First-principles data

BaO6Cl2 [Fdd2], N substituting for O (site 2 of 3), 1 in 24
functional: DFT (LDA)
remark: doubtful: it includes the strain energy of another functional's geometry
ΔE$_{sub}$: 4.3 eV

Nb3ON2 [P4/mmm]
functional: SOGGA
cell volume per atom: 12 Å3/atom

Hf$_{2}$CuGa(1 1 0) slab [No. 225], 6.9 Å thick film
functional: hybrid DFT (HSE06)
density of states within about 0.2 eV of the Fermi energy: 0.657 states/eV per atom

Ca$_{6}$SeTe$_{5}$(0 1 0) slab [No. 12], 19.8 Å thick film
functional: HISS
calculated electronic band gap: 2.4 eV

CaSn$_{2}$S$_{3}$(1 1 0) slab [No. 139], 5.7 Å thick film
functional: rev-vdW-DF2
calculated electronic band gap: 1.7 eV

rhombohedral KNbO$_{3}$ [No. 160], Ta$_{\mathrm{K}}$, site fraction 1/7
functional: DFT (r2SCAN)
ΔE$_{sub}$: 3.1 eV

Hf2Zr2SnS10 [C2/m], sheet, 2 layers
functional: HSE06+D3(BJ)
ionization potential (IP): 7.2 eV

MgMnTe2 [P-4m2]
functional: PBEsol+U+SOC
remark: not the ground state
total magnetic moment per atom: 1.2 μB/atom

ordered In$_{2}$S$_{1.5}$Se$_{1.5}$(1 0 0) slab [No. 5], 19.6 Å thick film
functional: TM
CBM depth below vacuum: 5.3 eV

K$_{2}$NiF$_{6}$(1 1 0) slab [No. 225], 8.6 Å thick film
functional: r2SCAN+rVV10
CBM depth below vacuum: 6.4 eV

ScInS$_{3}$ [No. 9], Sb$_{\mathrm{S}}$ (next to 2 In and 1 Sc), site fraction 1/18
functional: r2SCAN+D3(BJ)
ΔE$_{sub}$: 2.6 eV

CaPd$_{2}$Sn, film, in (100) orientation,, film thickness ~8 Å, plane indexed on the ordered lattice, Ge replacing the outermost Sn atoms
functional: HISS
calculated electronic band gap: 0.0 eV

MgZn$_{2}$P$_{2}$, film, in (11$\bar{2}$0) orientation,, ca. 8 Å thick, in the ordered crystal's own setting
functional: DFT-PBEsol
ionization potential (IP): 4.6 eV

NaCuC$_{2}$(1 1 0) slab [No. 123], 13.1 Å thick film
functional: hybrid DFT (HSE06)
avg. NN distance r$_{NN}$: 1.761 Å
z$_{max}$ − z$_{min}$ of the slab's atomic positions: 10.84 Å
shortest interatomic distance: 1.239 Å

ordered W$_{0.5}$Mo$_{0.5}$S$_{0.5}$TeSe$_{0.5}$ [No. 6]
functional: GLLB-SC
calculated electronic band gap: 1.5 eV

ordered CdS$_{0.2}$Se$_{0.8}$ [No. 8], Zn$_{\mathrm{Cd}}$ (site 1 of 5), site fraction 1/15
functional: M08-HX
calculated widest gap in the density of states around E$_{F}$: 4.062 eV
calculated energy gap between occupied and unoccupied states: 4.062 eV

Ga4PAs3 [Pm], neutral P vacancy (site 1 of 2), 32-atom cell, from the pure elements
functional: SG4
remark: doubtful: it includes the strain energy of another functional's geometry
defect formation enthalpy ΔH$_{f}$: 3.0 eV

SrTiPd6 [P4/mmm], neutral Pd vacancy (next to 8 Pd and 4 Sr), 32-atom cell, from the pure elements
functional: r2SCAN+SOC
remark: doubtful: it includes the strain energy of another functional's geometry
defect formation enthalpy ΔH$_{f}$: 0.5 eV

Rh$_{5}$AuIn$_{4}$ [No. 123], Pd$_{\mathrm{Rh}}$ (next to 8 In and 6 Rh), site fraction 1/20
functional: N12
remark: doubtful: it includes the strain energy of another functional's geometry
ΔE$_{sub}$: -0.1 eV

Ni$_{2}$Al$_{2}$Se$_{5}$ [No. 164]
functional: rVV10
remark: not the ground state; doubtful
cell volume per atom: 21 Å3/atom

InSb$_{2}$Se(0 1 0) slab [No. 2], 7.0 Å thick film
functional: DFT-PBEsol
ionization potential (IP): 4.5 eV

Fe2Pt [I41/amd], (001) surface, 16.9 Å film
functional: DFT-PBEsol
E$_{vac}$ − E$_{F}$: 5.0 eV

M-type LuTaO4 [C2/c], Cd substituting for Ta, 25% Cd
functional: DFT (r2SCAN)
cell parameter a: 6.967 Å
unit-cell edge length b: 10.86 Å
c-axis length: 5.138 Å
⟨d⟩ from the doped site to its 4 NNs: 2.153 Å
change in cell volume per atom: 2.559 %

Ta$_{2}$NbVN$_{4}$ [No. 187], Mo$_{\mathrm{V}}$, site fraction 1/4
functional: hybrid DFT (HSE06)
ΔE$_{sub}$: 1.6 eV